DFT results

At the r2SCAN level, Ag on Ta's site in amorphous TaB2 (mean over sites) (remark: not checked against measurements; a learned potential made the glass; only 2 sites gave a value; sites were chosen for an easy hop of the host's atom) shows a binding energy to a neighboring Ta vacancy (positive = attractive) of 0.26 eV. At the PBEsol on r2SCAN geometries level, amorphous Ta₅₀C₂₅N₂₅ with one Ta atom replaced by Hf (mean of the per-site values) (remark: not checked against measurements; a learned potential made the glass; sites were chosen for an easy hop of the host's atom) shows a binding energy to a neighboring Ta vacancy (positive = attractive) of 0.23 eV, an energy barrier for hopping into an adjacent Ta vacancy of 0.73 eV and an excess activation energy of vacancy-mediated hopping over Ta's own (hop barrier difference less vacancy binding) of -0.82 eV.